Simulation summary

When a S-for-O substitution in baddeleyite-type HfO2 (O sublattice position coordinated by 3 Hf atoms, mean separation 2.08 Å, total spin magnetization 0 μB (charge state +6), 1 μB (charge state +5), metastable state of the +6 defect) is calculated with HSE (remark: it has rearranged away from the named sites; the same atoms are lower as another defect; one charge is never the lowest (negative U); an unsure charge correction), the (5+/6+) level relative to the valence band maximum is 1.03 eV and the (5+/6+) level's depth below the conduction band minimum is 4.69 eV.
When the reaction SiHCl3(g) → SiHCl2* + Cl* (dissociative adsorption; SiHCl2 goes to the Ge atom and Cl to the Si atom) at the two atoms of one dimer (bare Si and bare Ge) on strained Si0.75Ge0.25(001)-(2×1):H, lattice-matched in plane to Si (−1.0%), with the reaction site excluded from the H coverage (surface cell area 2.36 nm²) is calculated with transition-state theory on HSE06-D3(BJ)//r²SCAN+rVV10 (remark: r2SCAN+rVV10 missed its lab check on barriers; one random arrangement of the alloy), the base-10 logarithm of the rate constant (s⁻¹) at 800 °C, with the adsorbed state as the initial state is 10.6 and the base-10 logarithm of the rate constant (s⁻¹) at 1000 °C, with the adsorbed state as the initial state is 10.7.